Computed values

BaScAl in I4/mmm / PBEsol / volume: 31.1 Å³/atom
MgHgTe2 in Pmn21, No. 31 / r2SCAN-L / formation energy: -0.49 eV/atom
LaZrNO2 in I212121 / SevenNet-0 (machine-learned potential) / formation energy: -2.76 eV/atom
PdPtGe in P63mc / PBEsol / density of states within about 0.2 eV of the Fermi level: 0.343 states/eV per atom / shear modulus (Hill average): 55.06 GPa / Young's modulus (Hill average): 149.3 GPa / elastic constant C11: 283.7 GPa / elastic constant C12: 172.1 GPa / elastic constant C13: 143.5 GPa
PtAu4 in I4/m, No. 87, -0.75% biaxial strain in the (100) plane / PBEsol (remark: without LO-TO splitting) / highest zone-center phonon frequency: 146 cm-1
MnPd2PtO6 in Cmmm / HSE06 (remark: doubtful: the cell and its end members may not have kept one structure) / energy of mixing from MnPt3O6 and MnPd3O6 in the Cmmm structure: 44.39 meV/atom
WMoPt2 in P4/mmm / HSE06 / lowest optical phonon at the zone centre (negative if imaginary): 92.56 cm⁻¹
MgScCu4 in F-43m, No. 216, +1% uniaxial strain along [111] / SevenNet-l3i5 (machine-learned potential) (remark: without LO-TO splitting) / highest zone-center phonon frequency: 303 cm-1
Sn3TeSe5 in R3, No. 146, +1.5% biaxial strain in the (0001) plane / r2SCAN+rVV10 / lowest optical phonon at the zone centre (negative if imaginary): 58.66 cm⁻¹
MgCd3Te4 in P3m1, No. 156 / PBEsol / formation energy: -0.49 eV/atom
ZnCdAl2Br8 in P1, No. 1, on the lattice of ZnCdAl2Cl8 / HSE06+D3(BJ) / calculated smallest direct gap: 4.050 eV
InGa5Te3Se3 in Cm, No. 8, +1% uniaxial strain along [010] / r2SCAN+D3(BJ) / lowest optical phonon at the zone centre (negative if imaginary): 42.52 cm⁻¹